Calculated properties

(001)-oriented PtGeTe surface in P2_13, t_film = 15.6 Å by HSE06 hybrid DFT → ionisation energy 4.98 eV
LaGa2Ge2 in P-3m1, (11-20) surface, 8.8 Å film by BEEF-vdW → work function 3.85 eV
Nb4Ir5 in I4/mmm by HSE06 hybrid DFT → volume 15.6 A^3/atom
LiZrPdAl in F-43m, zirconium-site hafnium, sublattice concentration 1/8 by HSE06 hybrid DFT → calculated largest energy gap near the Fermi level 1.082 eV, calculated gap between the highest occupied and lowest unoccupied levels 1.082 eV